First-principles data

At the r2SCAN level, Zr6MnAu2 (space group P-62m) shows a T_Curie of 256 K, a mean-field transition temperature T_MF of 330 K, a Curie–Weiss temperature of 330 K and a bandwidth of spin-wave excitations of 132 meV.

According to r2SCAN, Rb3ZrF8 (space group I-42m) has a T_Curie of 14 K, a spin wave stiffness D of 103 meV Å² and an exchange stiffness constant of 0.19 pJ/m.